First-principles data

PW91 predicts that neutral antisite Y on the La sublattice (YLa) in LaYAl2O6 [R32, No. 155] (40-atom cell, chemical potentials of the pure elements) (remark: doubtful: it includes the strain energy of another functional's geometry) has a formation energy E_f of -0.01 eV.
PBEsol predicts that neutral H in an interstitial position (H(i)) in CoTe2 [Pnnm, No. 58] (tellurium-rich, 24 atoms/cell) has a formation energy E_f of 0.84 eV.
PBE predicts that a neutral Si vacancy (site 2 of 3) in ZrTi3Si3Ge [Pm] (32-atom cell, from the pure elements) has a formation energy E_f of 2.64 eV.
vdW-DF-cx gives a neutral missing Ge atom (VGe) (site 1 of 3) in Sn2Ge3Se3Te2 [Cm, No. 8] (30-atom cell, chemical potentials of the pure elements) (remark: doubtful: it includes the strain energy of another functional's geometry) a formation energy E_f of 0.56 eV.
PET-OMAD-S+D3(BJ) (machine-learned potential) predicts that a neutral missing P atom (VP) in In3P2Sb [I-4m2, No. 119] (30-atom cell, chemical potentials of the pure elements) has a formation energy E_f of 2.12 eV.
RPBE predicts that a neutral native B interstitial (B(i)) in Rh5PtB6 [R32, No. 155] (24-atom cell, chemical potentials of the pure elements) (remark: doubtful: it includes the strain energy of another functional's geometry) has a formation energy E_f of 3.52 eV.
MS2 predicts that a neutral missing In atom (VIn) in InGaTe2 [R-3m, No. 166] (28-atom cell, chemical potentials of the pure elements) (remark: doubtful: it includes the strain energy of another functional's geometry) has a formation energy E_f of 0.59 eV.
rVV10 gives a neutral missing Cr atom (VCr) (7-fold site) in AuFeCr2Te6 [R3, No. 146] (30-atom cell, chemical potentials of the pure elements) a formation energy E_f of 0.36 eV.